First-principles data

crystal	system	theory	V-N distance at the transition state (a bond that the reaction forms) [Å]	N-H distance at the transition state (a bond that the reaction breaks) [Å]	V-Cl distance at the transition state (a bond that the reaction breaks) [Å]	lower bound on the transition state's imaginary frequency [cm-1]
β-Si3N4(0001) with mixed NH2 (6.0 per nm²) and NH (6.0 per nm²) termination	reaction N-H* + VCl4 → N-VCl3* + HCl (first ligand exchange), in-plane supercell area 1.50 nm²	r2SCAN+rVV10	1.84	1.54	2.84	257